First-principles data

HSE06 gives monoclinic Sn2BiScSe2S3 [#8] (+2.4% biaxial strain in the (001) plane) a first-shell Sc bond distance (max.) of 2.942 Å.
vdW-DF-cx gives orthorhombic Pd2Pt6Ga [#44] an electronic DOS in a window of about ±0.2 eV centered on the Fermi energy of 1.022 states/eV per atom.
PBEsol gives wurtzite-derived BeSiN2 an orientationally averaged effective hole mass (harmonic average) of 0.815 m_0.
r2SCAN gives hexagonal PtCu6In [#187] a V/N of 13.1 Å³/atom.